Computed values

3C-carborundum (F4̄3m, cubic), zinc incorporated on the silicon sublattice, 3C polytype, charge -1, spin 1/2, about C3v symmetry, nucleus: Zn with 4 C at 2.01 to 2.19 Å, part of the defect, 2.19 Å from the atom with the most spin | r2SCAN on HSE06 geometries | ⁶⁷Zn quadrupolar coupling constant C_Q 48.3 MHz | ∫(ρ↑ − ρ↓) dV over the atom's Voronoi cell 0.076 electrons